DFT results

Si on Al's site next to a vacancy of N in wurtzite AlN (P63mc) (charge -1, spin 1/2, about Cs symmetry, nucleus: Al with 3 N at 2.00 to 2.01 Å, with the most spin) was studied in DFT-HSE06 (remark: the isotropic part lacks core polarization), where its principal ²⁷Al hyperfine value (smallest in size) equals 29.5 MHz, its principal ²⁷Al hyperfine value (middle in size) equals 43.9 MHz and its principal ²⁷Al hyperfine value (largest in size) equals 72.8 MHz. Within DFT-HSE06, a magnesium–vacancy defect pair (MgAl–VAl) in theta-Al<sub>2</sub>O<sub>3</sub> (charge -1, spin 3/2, on the Al site with 4 O at a mean 1.77 Å and the Al site with 6 O at a mean 1.93 Å, about Cs symmetry, nucleus: Al with 6 O at 1.85 to 1.95 Å, part of the defect, 3.6 Å from the atom with the most spin) (remark: the ground state is unsure; the isotropic part lacks core polarization) is found to have a principal ²⁷Al hyperfine value (smallest in size) of -3.16 MHz, a principal ²⁷Al hyperfine value (middle in size) of -3.54 MHz and a principal ²⁷Al hyperfine value (largest in size) of -4.13 MHz.